Calculated properties

At the r2SCAN level, trigonal Zn$_{3}$Cd$_{2}$MgTe$_{6}$ [P3m1] shows a harmonic mean of the directional hole effective masses of 0.313 m_0. At the HSE06+D3 level, OCl2 [I41/amd] (remark: doubtful) shows a harmonic mean of the directional hole effective masses of 4.428 m_0. According to LDA, CBr4N2S3 [Pna21] has a harmonic mean of the directional hole effective masses of 3.074 m_0. At the PBEsol level, trigonal Cu$_{3}$Al$_{3}$SeS$_{5}$ [P31m] (same cell size and shape as Sc$_{3}$Cu$_{3}$SeS$_{5}$) shows a harmonic mean of the directional hole effective masses of 0.929 m_0. According to GLLB-SC, a sheet of WMoS3Te (+3.2% biaxial strain in its plane) has a harmonic mean of the directional hole effective masses of 1.541 m_0. At the PBEsol level, orthorhombic ordered Mg$_{0.5}$Cd$_{0.5}$S$_{0.75}$Se$_{0.25}$ [Cmm2] shows a harmonic mean of the directional hole effective masses of 0.444 m_0, a polycrystalline shear modulus in the Voigt-Reuss-Hill approximation of 16.95 GPa, an isotropic Young's modulus in the Voigt–Reuss–Hill (VRH) scheme of 46.27 GPa, a ν$_{H}$ of 0.365 and a v$_{L}$ (polycrystal) of 4.575 km/s. According to AM05, trigonal Ti$_{2}$ZrSr$_{3}$O$_{9}$ [P-3m1] (same cell size and shape as Ba$_{3}$ZrTi$_{2}$O$_{9}$) has a harmonic mean of the directional hole effective masses of 1.308 m_0. At the r2SCAN level, hexagonal In$_{2}$BiYO$_{6}$ [P-6m2] shows a harmonic mean of the directional hole effective masses of 1.794 m_0. According to r²SCAN+D3(BJ), triclinic C$_{9}$H$_{8}$BrNO$_{2}$ [P-1] has a harmonic mean of the directional hole effective masses of 1.679 m_0. At the PBEsol level, monoclinic Zn$_{2}$CsI$_{5}$ [C2] (remark: doubtful) shows a harmonic mean of the directional hole effective masses of 0.805 m_0. According to v2-sregTM, hexagonal ZnLaMg$_{2}$Sb$_{3}$ [P6$_{3}$/mmc] has a harmonic mean of the directional hole effective masses of 0.148 m_0. According to rev-vdW-DF2, rhombohedral CaS$_{2}$C$_{2}$O$_{6}$Br$_{6}$ [R-3] (remark: doubtful) has a harmonic mean of the directional hole effective masses of 1.882 m_0. At the r²SCAN+D3(BJ) level, monoclinic CH$_{6}$N$_{4}$O$_{4}$ [P2$_{1}$/c] (under 4 GPa pressure) (remark: doubtful) shows a harmonic mean of the directional hole effective masses of 2.030 m_0. At the LDA level, monoclinic C$_{7}$H$_{5}$P [Pc] (remark: doubtful) shows a harmonic mean of the directional hole effective masses of 3.326 m_0. According to PBEsol, Zn2TiO4 [P4322] (remark: doubtful) has a harmonic mean of the directional hole effective masses of 1.655 m_0. At the r2SCAN level, trigonal Sn$_{2}$PbCa$_{3}$O$_{9}$ [P-3m1] shows a harmonic mean of the directional hole effective masses of 1.173 m_0. At the r2SCAN level, alpha-CaF$_{2}$ (uniaxially strained by -1% along [111]) shows a harmonic mean of the directional hole effective masses of 1.983 m_0, an E$_{strained}$ − E$_{unstrained}$ of 0.402 meV per atom and a uniaxial stress (tension positive) of -0.958 GPa. According to r2SCAN, orthorhombic SrB$_{2}$O$_{4}$ [Cccm] has a harmonic mean of the directional hole effective masses of 2.232 m_0 and an optical transition energy (median) of 14.37 eV. At the r2SCAN level, tetragonal PbTiSn$_{2}$O$_{6}$ [P4mm] shows a harmonic mean of the directional hole effective masses of 0.561 m_0. At the TASK level, monoclinic HfS$_{3}$ [P2$_{1}$/m] (uniaxially strained by +3% along [100]) shows a harmonic mean of the directional hole effective masses of 0.844 m_0. According to r²SCAN+D3(BJ), hexagonal ordered AlTe$_{0.5}$Se$_{0.5}$ [P-6m2] has a harmonic mean of the directional hole effective masses of 0.434 m_0. According to r²SCAN+D3(BJ), monoclinic C$_{22}$F$_{14}$ [P2$_{1}$/c] ((010) plane strained biaxially by -3%) has a harmonic mean of the directional hole effective masses of 2.727 m_0. At the WC level, Bi2CuAgO4 [P-6m2] shows a harmonic mean of the directional hole effective masses of 1.602 m_0. According to r2SCAN, rhombohedral Nb$_{2}$Pb$_{3}$O$_{8}$ [R-3m] has a harmonic mean of the directional hole effective masses of 0.922 m_0. At the r2SCAN level, MgBeSi2As4 [I-4] (-1% biaxial strain in the (001) plane) shows a harmonic mean of the directional hole effective masses of 0.278 m_0, an E$_{strained}$ − E$_{unstrained}$ of 1.560 meV per atom and an average in-plane stress (σ$_{xx}$ + σ$_{yy}$)/2 (tensile > 0) of -1.177 GPa. At the MS2 level, SrMg2Te3 [P-3m1] shows a harmonic mean of the directional hole effective masses of 0.343 m_0. According to PBEsol, monoclinic ordered Cd$_{0.5}$Zn$_{0.5}$Se$_{0.75}$Te$_{0.25}$ [C2] has a harmonic mean of the directional hole effective masses of 0.163 m_0. According to r2SCAN, monoclinic NbBi$_{2}$RbSe$_{6}$ [C2/m] has a harmonic mean of the directional hole effective masses of 0.649 m_0. At the LDA level, C6H2Br2N2O [P212121] (at 4 GPa) shows a harmonic mean of the directional hole effective masses of 4.176 m_0. At the r2SCAN level, Au3Cu3P2S8 [P1] (on the lattice of Ag3Cu3P2S8) (remark: doubtful) shows a harmonic mean of the directional hole effective masses of 0.690 m_0. At the PBEsol level, tetragonal Ca$_{2}$Sr$_{2}$Sb$_{2}$S [I4/mmm] shows a harmonic mean of the directional hole effective masses of 0.329 m_0, a polycrystalline shear modulus in the Voigt-Reuss-Hill approximation of 26.41 GPa, an isotropic Young's modulus in the Voigt–Reuss–Hill (VRH) scheme of 65.13 GPa, a c$_{11}$ of 98.57 GPa and a c$_{12}$ of 8.96 GPa. At the MS-B86bl level, triclinic CdMg$_{2}$As$_{2}$O$_{8}$ [P-1] (remark: doubtful) shows a harmonic mean of the directional hole effective masses of 3.496 m_0.